DFT results

Ga4Al3As7 (Cm), neutral Ga vacancy (site 3 of 4), 42-atom cell, from the pure elements
functional: MACE-MPA-0 (machine-learned potential)
defect formation enthalpy ΔHf: 2.8 eV